Crystal	Symmetry	Theory	Result
La6Cu6O17	P312	DFT (r2SCAN)	nearest-neighbour Cu–O distance 1.84 Å; nearest-neighbour La–O distance 2.16 Å
trigonal Fr3H2I	P-3m1	r²SCAN+rVV10 shifted to the HSE06 gap	refractive index at 589 nm (E ⊥ c) 1.83; refractive index along the c axis at 589 nm 1.86
triclinic I4O12Pt	P-1	r²SCAN+SOC	VB spin splitting 0.00 meV; linear-in-k valence-band spin-splitting parameter 0.00 eV Å; CB spin splitting 0.00 meV; conduction-band spin-splitting constant α 0.00 eV Å
tetragonal Ba5OSb3	I4/mcm	r²SCAN+rVV10	rate of change of the band gap with pressure -18.5 meV/GPa; calculated volume deformation potential of the band gap aV 0.57 eV; calculated direct-gap volume deformation potential aV 0.35 eV; logarithmic derivative of the magnetic moment with respect to volume 0.38; incompressibility K 30.7 GPa
rhombohedral Ag3Br8Th	R-3m	hybrid DFT (HSE06)	calculated spin-resolved band gap (one channel) 4.31 eV
Ca2Ni4SnSi	P-3m1	DFT (r2SCAN)	mean atomic volume 18.3 Å3/atom
orthorhombic AlAs2CsK2	Ibam	r²SCAN+rVV10	occupation n_5p per Cs atom 5.9; cesium 5p band centre (filled states only, valence band top at zero) -10.02 eV; occupation n_3p per K atom 6.0; potassium 3p band centre (filled states only, valence band top at zero) -14.79 eV; occupation n_3p per Al atom 1.9; occupation n_4s per As atom 1.6
tetragonal Br5Cl2Ge2Rb3	I4/mmm	r²SCAN+rVV10	in-plane electron effective mass m*ab 0.16 m_0; me*[001] 16 m_0
monoclinic BiO6Sr2Zr	P21/c	DFT (r2SCAN)	energy width ΔE of the hyperbolic window 0.00 eV; average interband ε₂ between 800 and 2500 nm 0.00
CSc2Sn MAX phase	-	DFT (r2SCAN)	abs. cross section per particle volume (small sphere in water, 400–700 nm) 18 μm²/μm³; abs. cross section per particle volume (small sphere in water, 700–1350 nm) 4.9 μm²/μm³
rhombohedral ordered Mg0.5Hg0.5Se	R3m	r²SCAN+rVV10	average Bader charge of Mg 1.65 e; average Bader charge of Hg 0.43 e; average Bader charge of Se -1.04 e
C8H14Cl4CuN4S2	P-1	r²SCAN+rVV10	magnetic moment per atom 0.03 μB/atom
orthorhombic AuRhSn4	Pbam	DFT (r2SCAN)	450 nm reflectance 62 %; 550 nm reflectance 63 %; 633 nm reflectance 62 %; 650 nm reflectance 62 %
orthorhombic In2IrZr	Cmcm	DFT (r2SCAN)	absolute value of the nuclear quadrupole coupling constant of indium 191 MHz; highest In NQR frequency 31.8 MHz
tetragonal ordered NbW0.2Mo0.8	P4/mmm	DFT (r2SCAN)	abs. cross section per particle volume (small sphere in water, 400–700 nm) 12 μm²/μm³; abs. cross section per particle volume (small sphere in water, 700–1350 nm) 3.8 μm²/μm³
monoclinic CaGa2In6	C2/m	DFT (r2SCAN)	average Bader charge of Ca 1.32 e; average Bader charge of In -0.07 e; average Bader charge of Ga -0.44 e
rhombohedral Ga2Sc2Zn15	R-3m	DFT (r2SCAN)	C11 161 GPa; C12 57.5 GPa; C13 55.7 GPa; C33 194 GPa; C44 65.0 GPa; C14 1.2 GPa
monoclinic P3ScSr3	P21/c	r²SCAN+rVV10	average Bader charge of Sr 1.43 e; average Bader charge of Sc 1.60 e; average Bader charge of P -1.97 e
BaPuF6	Fm-3m	DFT (r2SCAN)	magnitude of the Pu spin magnetic moment with spin-orbit coupling 3.40 Bohr magnetons; net spin moment μS from a spin-orbit calculation 3.85 μB per formula unit
orthorhombic As6Ir2Ni4Sr3	Immm	DFT (r2SCAN)	ħω_p 3.40 eV; root mean square (RMS) electron velocity on the Fermi surface 4.13 ×10⁵ m/s; interconnect figure of merit ρλ 18.1 ×10⁻¹⁶ Ω m²; minimum plasma frequency 2.53 eV; plasma frequency along the direction where it is highest 4.56 eV; ρ × λ (best axis) 10.0 ×10⁻¹⁶ Ω m²
TlLaP2S6	P21/c	r²SCAN+rVV10	effective electron mass at 13° to the a direction 2.4 m_0; electron effective mass me* along the b direction 4.3 m_0; electron effective mass at 13° from the normal to the ab plane 7.2 m_0
monoclinic Cu3OPSe3	Cm	DFT (r2SCAN)	electron DOS effective mass 0.27 m_0; NC (300 K) 3.6e+18 cm^-3; energy offset of the second conduction band from the first 0.98 eV; effective hole mass 0.66 m_0; m*_DOS,h 0.72 m_0; valence band effective density of states Nv at 300 K 1.5e+19 cm^-3
trigonal Al6Mg2Pd	P-3m1	DFT (r2SCAN)	average atomic basin volume of magnesium from Bader analysis 7.0 Å3; average atomic basin volume of palladium from Bader analysis 35.6 Å3; average atomic basin volume of aluminum from Bader analysis 18.5 Å3
monoclinic CuLa2Sn	P21/m	DFT (r2SCAN)	C46 -3.3 GPa